## Cl diffusion along the coincidence interface of Ir(111) with bcc Ta(110), 6:5 coincidence cell, rotation angle 19.5°, Ta strained by 0.8% and -1.3%
RPBE results
remark: the same calculation in r2SCAN missed its lab check; an idealized interface
energy of substitutional Cl above the most favourable Cl configuration there: 0.32 eV

## grain-boundary diffusion of Cl along the (10-12)[1-210] symmetric tilt boundary of hcp Ru
DFT-r2SCAN results
remark: this method missed its lab check
energy of substitutional Cl above the most favourable Cl configuration there: 0.00 eV
relative energy of the substitutional Cl–vacancy pair on Ru sites, referenced to the most stable Cl state there: 0.56 eV
relative energy of the Cl interstitial or interstitialcy, referenced to the most stable Cl state there: 1.01 eV